Simulation summary

Bi3O4Br in P2/c was studied in HSE, where its calculated VBM–CBM gap equals 3.5 eV. VO2 in Pbcn was studied in GGA-PBEsol, where its max. atomic moment equals 0.81 μB, its saturation magnetisation μ_0M_s equals 0.41 T, its abs(P(EF)) equals 100 % and its min(E_non-FM) − EFM equals 46 meV per magnetic atom. Within r²SCAN, TiMnPt2 in Fm-3m is found to have a density of 13.26 g/cm3, a formation energy ΔEcp relative to the most competing phases of 85 meV atom⁻¹, a cohesive energy (E_coh) of 5.62 eV atom⁻¹ and a Fermi-level density of states of 0.67 per eV per atom. olivine-type Na2ZnCl4 was studied in r²SCAN, where its V/N equals 25 Å³/atom.